According to B2GP-PLYP-D3(BJ)//ωB97X-D3(BJ), the polar dissociation of an isolated HfF2 molecule to HfF⁺ and F⁻ by electron impact (remark: not checked against measurements; the spin-orbit correction may lower a closed shell slightly too much) has a thermodynamic threshold energy at 0 K of 10.55 eV.
At the ωB97M-V//ωB97X-D3(BJ) level, the gas-phase dissociative electron attachment e⁻ + NH2Br → NH2 + Br⁻ (remark: not checked against measurements) shows a thermodynamic threshold energy at 0 K of -1.13 eV.
At the ωB97M-V//ωB97X-D3(BJ) level, the gas-phase dissociative ionization e⁻ + HiPr-amd → CH3CHNC(CH3)NHCH(CH3)2⁺ + CH3 + 2 e⁻ (parent molecule: N,N'-diisopropylacetamidine) shows a thermodynamic threshold energy at 0 K of 8.35 eV.
According to PBE0-D3(BJ)//ωB97X-D3(BJ), the gas-phase dissociative electron attachment e⁻ + SiH3(NEt2) → SiH3⁻ + NEt2 (remark: not checked against measurements) has a thermodynamic threshold energy at 0 K of 2.23 eV.
At the PBE0-D3(BJ)//ωB97X-D3(BJ) level, the gas-phase dissociative electron attachment e⁻ + ZrCp → Zr + Cp⁻ (remark: not checked against measurements; a ground state's spin is unsure; an atom's spin-orbit lowering may be too small) shows a thermodynamic threshold energy at 0 K of 2.71 eV.
At the CCSD(T)//ωB97X-D3(BJ) level, the gas-phase dissociative electron attachment e⁻ + Ga(vinyl) → Ga⁻ + C2H3 (remark: not checked against measurements; an atom's spin-orbit lowering may be too small) shows a thermodynamic threshold energy at 0 K of 2.79 eV.
According to CCSD(T)//ωB97X-D3(BJ), the polar dissociation of an isolated SiF2I2 molecule to SiF2I⁺ and I⁻ by electron impact (remark: not checked against measurements) has a thermodynamic threshold energy at 0 K of 8.28 eV.
According to B2GP-PLYP-D3(BJ)//ωB97X-D3(BJ), the gas-phase dissociative electron attachment e⁻ + InCl3(NHMe2) → InCl2(NHMe2) + Cl⁻ (remark: not checked against measurements) has a thermodynamic threshold energy at 0 K of 0.53 eV.